Computed values

Tl3In3SnI8 (R-3m) / r²SCAN+rVV10 / tin 5s occupation number per atom: 2.0 / occupied Sn 5s band center relative to the valence band maximum: -5.93 eV / tin 5p occupation number per atom: 1.6 / iodine 5p occupation number per atom: 5.2 / occupied I 5p band center relative to the valence band maximum: -2.43 eV